Crystal; Symmetry; Theory; Result
Pd₈Sn₂Sb; #12; r2SCAN meta-GGA; "mean Pd Bader volume 16.8 Å^3; mean Sn Bader volume 15.8 Å^3; mean Sb Bader volume 17.4 Å^3"
Mg₆Au₅As; #71; r2SCAN meta-GGA; "mean Mg Bader volume 5.8 Å^3; mean Au Bader volume 29.7 Å^3; mean As Bader volume 29.9 Å^3"
Ba₂UTe₄; #55; r2SCAN+rVV10; "mean Ba Bader volume 29.4 Å^3; mean U Bader volume 23.6 Å^3; mean Te Bader volume 48.6 Å^3"
Ni3Cu2; R-3m; r2SCAN meta-GGA; "mean Ni Bader volume 10.9 Å^3; mean Cu Bader volume 10.8 Å^3"
Ba₂Pd₆ZnBi; #12; r2SCAN meta-GGA; "mean Ba Bader volume 27.3 Å^3; mean Pd Bader volume 22.7 Å^3; mean Zn Bader volume 15.7 Å^3; mean Bi Bader volume 27.7 Å^3"
Ni₅Cu₂Zn₂; #2; r2SCAN meta-GGA; "mean Ni Bader volume 11.3 Å^3; mean Cu Bader volume 11.0 Å^3; mean Zn Bader volume 10.9 Å^3"
NiSnF₆·6H₂O; #148; r2SCAN+U+rVV10; "mean Ni Bader volume 8.8 Å^3; mean Sn Bader volume 9.3 Å^3; mean O Bader volume 17.9 Å^3; mean H Bader volume 1.8 Å^3; mean F Bader volume 16.6 Å^3"
ScNb₃S₆; #182; r2SCAN meta-GGA; "mean Sc Bader volume 10.3 Å^3; mean Nb Bader volume 13.4 Å^3; mean S Bader volume 23.2 Å^3"
Ni₃VSb₂(PO₄)₆; #146; r2SCAN+U; "mean Ni Bader volume 8.9 Å^3; mean V Bader volume 6.1 Å^3; mean Sb Bader volume 17.6 Å^3; mean P Bader volume 2.9 Å^3; mean O Bader volume 15.2 Å^3"
Rb₂UTaS₆; #166; r2SCAN+rVV10; "mean Rb Bader volume 27.6 Å^3; mean U Bader volume 18.1 Å^3; mean Ta Bader volume 11.8 Å^3; mean S Bader volume 30.4 Å^3"
SrGeN₂; #61; r2SCAN meta-GGA; "mean Sr Bader volume 16.9 Å^3; mean Ge Bader volume 9.2 Å^3; mean N Bader volume 15.8 Å^3"
Ca2Ag; P-62m; r2SCAN meta-GGA; "mean Ca Bader volume 18.3 Å^3; mean Ag Bader volume 55.1 Å^3"
C₁₂H₁₄N₈S₂; #15; r2SCAN+rVV10; "mean C Bader volume 9.5 Å^3; mean H Bader volume 6.2 Å^3; mean N Bader volume 13.2 Å^3; mean S Bader volume 24.3 Å^3"
RbSr₂SbO₅; #71; r2SCAN meta-GGA; "mean Rb Bader volume 24.4 Å^3; mean Sr Bader volume 17.1 Å^3; mean Sb Bader volume 9.0 Å^3; mean O Bader volume 15.4 Å^3"
NiPd₂Cu₂; #12; r2SCAN meta-GGA; "mean Ni Bader volume 11.2 Å^3; mean Pd Bader volume 15.3 Å^3; mean Cu Bader volume 11.2 Å^3"
Ca₄Pt₂Ag; #166; r2SCAN meta-GGA; "mean Ca Bader volume 15.0 Å^3; mean Pt Bader volume 42.9 Å^3; mean Ag Bader volume 27.2 Å^3"